Computed values

## Sc6Ge2PTe3 in C2/m
r²SCAN results
main component V_zz of the EFG tensor at Ge: 0.57 ×10²¹ V/m²
germanium electric field gradient (EFG) asymmetry parameter: 0.12
size of the Ge NMR quadrupolar coupling C_Q: 2.69 MHz
highest Ge NQR frequency: 0.449 MHz
main component V_zz of the EFG tensor at P: 0.17 ×10²¹ V/m²
phosphorus electric field gradient (EFG) asymmetry parameter: 0.52

## Al4Pd3MgLa2 in P-4m2
r²SCAN results
main component V_zz of the EFG tensor at La: 8.11 ×10²¹ V/m²
lanthanum electric field gradient (EFG) asymmetry parameter: 0.17
size of the La NMR quadrupolar coupling C_Q: 40.4 MHz
highest La NQR frequency: 8.63 MHz
main component V_zz of the EFG tensor at Mg: -0.79 ×10²¹ V/m²
magnesium electric field gradient (EFG) asymmetry parameter: 0.00

## Ni4TaP2 in P42/mnm
r²SCAN results
main component V_zz of the EFG tensor at Ta: -13.3 ×10²¹ V/m²
tantalum electric field gradient (EFG) asymmetry parameter: 0.76
size of the Ta NMR quadrupolar coupling C_Q: 1016 MHz
highest Ta NQR frequency: 204 MHz
main component V_zz of the EFG tensor at Ni: -4.00 ×10²¹ V/m²
nickel electric field gradient (EFG) asymmetry parameter: 0.61

## C8H17B10NO in P21
r2SCAN+rVV10 results
main component V_zz of the EFG tensor at O: 16.5 ×10²¹ V/m²
oxygen electric field gradient (EFG) asymmetry parameter: 0.91
size of the O NMR quadrupolar coupling C_Q: 10.2 MHz
highest O NQR frequency: 2.74 MHz
main component V_zz of the EFG tensor at N: -8.64 ×10²¹ V/m²
nitrogen electric field gradient (EFG) asymmetry parameter: 0.21

## Ru2AlAs in P4/mmm
r²SCAN results
main component V_zz of the EFG tensor at Ru: -5.38 ×10²¹ V/m²
ruthenium electric field gradient (EFG) asymmetry parameter: 0.33
size of the Ru NMR quadrupolar coupling C_Q: 59.8 MHz
highest Ru NQR frequency: 17.6 MHz
main component V_zz of the EFG tensor at Al: -1.30 ×10²¹ V/m²
aluminum electric field gradient (EFG) asymmetry parameter: 0.00

## TaBaO2N in P4/mmm
r²SCAN results
main component V_zz of the EFG tensor at Ba: 8.96 ×10²¹ V/m²
barium electric field gradient (EFG) asymmetry parameter: 0.00
size of the Ba NMR quadrupolar coupling C_Q: 51.1 MHz
highest Ba NQR frequency: 25.6 MHz
main component V_zz of the EFG tensor at Ta: -45.4 ×10²¹ V/m²
tantalum electric field gradient (EFG) asymmetry parameter: 0.00

## C12H22O6Zn in P-1
r2SCAN+rVV10 results
main component V_zz of the EFG tensor at Zn: -3.49 ×10²¹ V/m²
zinc electric field gradient (EFG) asymmetry parameter: 0.68
size of the Zn NMR quadrupolar coupling C_Q: 10.3 MHz
highest Zn NQR frequency: 2.87 MHz

## AlAgSeS in Cc
r²SCAN results
main component V_zz of the EFG tensor at Se: -11.2 ×10²¹ V/m²
selenium electric field gradient (EFG) asymmetry parameter: 0.80
main component V_zz of the EFG tensor at S: -4.40 ×10²¹ V/m²
sulfur electric field gradient (EFG) asymmetry parameter: 0.92
size of the S NMR quadrupolar coupling C_Q: 7.38 MHz
highest S NQR frequency: 4.18 MHz